Calculated properties

compound  symmetry  system  functional  remark  result  expt.
HfGeO$_{4}$(100) slab  Cmmm  9.9 Å film  MACE-MPA-0+D3(BJ) (machine-learned potential)  -  surface energy 1.1 J/m^2  -
rock-salt HfN  Fm-3m  (001) surface, 9.1 Å film  PBE  -  electron work function 2.3 eV  HfN (Fm-3m): work function 3.7 eV
In$_{6}$GaAlN$_{8}$  P3m1  neutral nitrogen vacancy defect (VN) (site 1 of 4), 32-atom cell, from the pure elements  MACE-MPA-0+D3(BJ) (machine-learned potential)  -  energy of formation 2.0 eV  -
litharge (PbO)  -  2D slab, 2 layers  rev-vdW-DF2  -  mean NN distance 2.338 Å; distance between the outermost atomic planes 7.550 Å; mean layer spacing 5.143 Å  -
TiCo(110) slab  Pm$\bar{3}$m  12.5 Å film  LDA  doubtful: it includes the strain energy of another functional's geometry  surface energy 2.3 J/m^2  -
InGaBP3  P3m1  -  PET-OMat-S (machine-learned potential)  -  compression modulus 80 GPa  -
TiMo  Cmmm  (010) surface, 11.7 Å film  LDA  -  D(E$_{F}$) 1.197 states/eV per atom  -
HfZrNb$_{4}$C$_{2}$N$_{4}$  C2/m  -  r2SCAN  -  theoretical bandgap energy 0.0 eV  -
CuAu-ordered InGaSb2  P-4m2  neutral In vacancy, 32-atom cell, from the pure elements  LDA  doubtful: it includes the strain energy of another functional's geometry  energy of formation 2.4 eV  -
Cr$_{2}$AsSb(11$\bar{2}$0) slab  P$\bar{6}$m2  7.6 Å film  BLYP  doubtful: it includes the strain energy of another functional's geometry  surface energy 0.7 J/m^2  -
In$_{2}$AlP$_{2}$As  P3m1  -  PBE  -  V/N 25 Å³/atom  -
Al$_{6}$P$_{2}$NAs$_{3}$  P31m  -  SCAN  -  direction-averaged hole mass m$_{h}$ (harmonic mean) 0.342 m_0; alloy formation enthalpy from the P3m1 parent compounds Al$_{2}$PAs and Al$_{2}$NAs -40.70 meV/atom  -
B2 CsBr(110) slab  -  12.0 Å film  HSE06@PBE  -  electron affinity (EA) 1.0 eV  -
PbSnO$_{2}$  P2$_{1}$/m  -  HSE06@PBE  -  theoretical bandgap energy 1.1 eV  -
ReSSe  P-3m1  sheet, 1 layer  LDA  -  DOS near E$_{F}$ (about ±0.2 eV) 0.543 states/eV per atom  -
Fe$_{3}$Co$_{2}$Ni(100) slab  Cmmm  7.8 Å film  PBE  -  electron work function 4.7 eV  -
Zr$_{2}$TiNbN$_{4}$(010) slab  C2/m  7.9 Å film  r2SCAN  -  DOS near E$_{F}$ (about ±0.2 eV) 0.488 states/eV per atom  -
Hf$_{3}$Zr$_{2}$N$_{5}$  C2/m  -  r2SCAN  -  a 5.566 Å; cell length b 3.219 Å; lattice parameter c 13.28 Å  -
TiAs  P6$_{3}$/mmc  -  PBEsol  -  a 3.601 Å; lattice parameter c 11.97 Å  a = 3.64, c = 12.05 Å (B_i)
Y$_{3}$ScCu$_{4}$  Im$\bar{3}$m  calcium on the scandium site (CaSc), 1 in 4  RPBE  -  DOS near E$_{F}$ (about ±0.4 eV) 0.748 states/eV per atom  -
antifluorite Ir$_{2}$P  -  antimony on the phosphorus site (SbP), 1 in 8  optB88-vdW  doubtful: it includes the strain energy of another functional's geometry  substitutional energy 2.9 eV  -
Re$_{2}$C  P6$_{3}$/mmc  -  PET-MAD-S 1.6 (machine-learned potential)  -  formation energy from the elements -0.1 eV atom⁻¹  -
HfTiO$_{4}$(010) slab  P2$_{1}$/m  5.5 Å film  LDA+U  doubtful: it includes the strain energy of another functional's geometry  surface energy 1.5 J/m^2  -
AgInI$_{2}$  I4/mcm  -  PET-OMAD-S (machine-learned potential)  -  compression modulus 22 GPa  -
Mg$_{2}$CoZnO$_{4}$  Pmm2  indium on the cobalt site (InCo), 1 in 4  PBEsol  -  substitutional energy -0.6 eV  -
C  -  2D slab  PBE  -  theoretical E$_{LUMO}$ − E$_{HOMO}$ 0.000 eV; theoretical widest band gap in the vicinity of the Fermi level 0.477 eV  -
alpha-MoB2  P6/mmm  (11-20) surface, 10.6 Å film  PET-MAD-S 1.6 (machine-learned potential)  -  surface energy 2.0 J/m^2  -
ZnSiN2  R3m  -  HSE06@PBE  -  theoretical minimum vertical band gap 2.223 eV  -
GeSi3C3Sn  Pm  B substituting for C (site 1 of 6), 16.7% B  PBE  -  DOS near E$_{F}$ (about ±0.4 eV) 0.074 states/eV per atom  -
CdZn5S6  P3m1  neutral S vacancy (site 4 of 6), 36-atom cell, from the pure elements  SevenNet-l3i5 (machine-learned potential)  -  energy of formation 3.8 eV  -
CaCdF$_{4}$  Pmmn  -  PBE  -  average electron effective mass 0.57 m_0  -
S-MgCuAl$_{2}$  -  gold on the copper site (AuCu), 25% Au  r2SCAN  -  a 4.013 Å; cell length b 9.263 Å; lattice parameter c 7.147 Å; average bond length at the dopant site (9 nearest neighbors) 2.669 Å; relative variation of the volume per atom 2.651 %  -